Calculated properties

BaBeTiO4 (space group P3, trigonal)
functional: r²SCAN+rVV10
mass density: 4.47 g cm⁻³
atomisation energy per atom: 6.41 eV per atom

Na2AgSn (space group R3m, rhombohedral)
functional: DFT (r2SCAN)
mass density: 4.53 g cm⁻³
atomisation energy per atom: 2.23 eV per atom
density of states at the Fermi level: 0.463 per eV per atom

Ta2NbRu (space group Fm-3m, cubic)
functional: DFT (r2SCAN)
mass density: 13.93 g cm⁻³
signed distance to the hull of all other phases (positive above): 20 meV atom⁻¹
atomisation energy per atom: 7.45 eV per atom
density of states at the Fermi level: 0.59 per eV per atom

SnHPO3·H2O (space group P1)
functional: r²SCAN+rVV10
mass density: 3.51 g cm⁻³
signed distance to the hull of all other phases (positive above): 51 meV atom⁻¹
atomisation energy per atom: 4.26 eV per atom